Simulation summary

r²SCAN predicts that cubic BiLi3 (space group Fm-3m, no. 225) has a shear modulus G of 23.7 GPa, an elastic modulus of 56.1 GPa, a Poisson's ratio of 0.18, a ρ of 5.07 g/cm3, a modulus of hydrostatic compression of 29.7 GPa and an elastic anisotropy index Aᵁ of 3.6. Experimentally, it has a density of 5.03 g/cm³ (cubic, X-ray).
r²SCAN+rVV10 gives GaS3Sb (space group Pnma, no. 62) a shear modulus G of 16.2 GPa, an elastic modulus of 39.9 GPa, a Poisson's ratio of 0.23, a ρ of 4.20 g/cm3, a modulus of hydrostatic compression of 22.2 GPa and an elastic anisotropy index Aᵁ of 2.9.
r²SCAN+U gives K2Co(H2P2O7)2·2H2O (space group P-1, no. 2) a shear modulus G of 13.6 GPa, an elastic modulus of 34.7 GPa, a Poisson's ratio of 0.27, a ρ of 2.44 g/cm3, a modulus of hydrostatic compression of 23.6 GPa and an elastic anisotropy index Aᵁ of 1.9.
r²SCAN+rVV10 predicts that GeIrS4 (space group C2/m, no. 12) has a shear modulus G of 20.7 GPa, an elastic modulus of 55.1 GPa, a Poisson's ratio of 0.33, a ρ of 5.75 g/cm3, a modulus of hydrostatic compression of 42.3 GPa and an elastic anisotropy index Aᵁ of 16.